Calculated properties

Compound  Symmetry  System  Theory  Remark  Result
gas-phase ion-pair formation e⁻ + SnMe2(vinyl) → SnMe2⁺ + C2H3⁻ + e⁻  -  -  ωB97M-V//ωB97X-D3(BJ)  not checked against measurements  thermochemical onset at 0 K 8.97 eV
CoSi2  Fm-3m  free-standing (111) nanofilm (thickness 3.07 nm), 30 atomic planes, both sides ending in Si 0.77 Å above the adjacent Co plane as cut, ordered H overlayer adsorbed on the upper side at 8.2 atoms nm⁻², current in the [1-21] direction at 300 K  r²SCAN  not checked against measurements  ballistic conductance per unit width 27.3 G₀/nm; area-specific ballistic conductance G_bal/A 0.690 ×10¹⁵ S/m²; per-area ballistic conductance ratio (G/A)/(G/A)_bulk 0.850; ratio of electrical conductivity to that of the bulk for a common constant relaxation time 0.723; ballistic conductance relative to the clean film along the same crystal direction 0.907